Computed values

We ran r2SCAN on CoMnNa$_{14}$O$_9$ (space group No. 143) and found that its largest single-site spin moment (m$_{max}$) is 4.380 Bohr magnetons. We ran LDA+U on NbTaV$_2$O$_8$ (space group No. 71) (ferromagnetically ordered) and found that its largest single-site spin moment (m$_{max}$) is 1.791 Bohr magnetons. When ordered MnSe$_{0.5}$Te$_{0.5}$ (space group No. 10) is calculated with r2SCAN, the largest single-site spin moment (m$_{max}$) is 4.379 Bohr magnetons. When gadolinium oxide bromide (GdOBr) (space group No. 129) (biaxial ε$_∥$ = -3%, (001) plane) is calculated with PBE+D3(BJ), the largest single-site spin moment (m$_{max}$) is 6.768 Bohr magnetons, the strain energy is 16.16 meV per atom and the average in-plane normal stress (+ tensile, − compressive) is -4.491 GPa.